Simulation summary

With DFT-PBEsol, we obtain for a neutral Si-on-Ta antisite defect (Si(Ta)) in orthorhombic NbTa2Si6 in C222, No. 21 (supercell size: 36 atoms, reference: pure elements) a formation energy E_f of 4.22 eV. With DFT-PBEsol, we obtain for a neutral N vacancy defect (Vac(N)) (site 4 of 5) in trigonal Ga6N5As in P3m1, No. 156 (supercell size: 36 atoms, reference: pure elements) a formation energy E_f of 3.67 eV.